Calculated properties

| formula | symmetry | method | result |
|---|---|---|---|
| CoCuNi2 | P2/m, #10 | GGA-PBEsol | mean interatomic distance between nickel and its 12 nearest neighbouring atoms 2.466 Å; mean interatomic distance between copper and its 12 nearest neighbouring atoms 2.465 Å |
| CoFe3Ni2 | C2/m, #12 | GGA-PBEsol | mean interatomic distance between nickel and its 12 nearest neighbouring atoms 2.478 Å; mean interatomic distance between cobalt and its 12 nearest neighbouring atoms 2.481 Å |